Calculated properties

crystal  symmetry  theory  field gradient Vzz (Ir) [×10²¹ V/m²]  field gradient's asymmetry (Ir)  quadrupole coupling size (Ir) [MHz]  highest NQR line (Ir) [MHz]
Ir₂NbTiLa  I4̄m2  r²SCAN  -25.2  0.15  498  250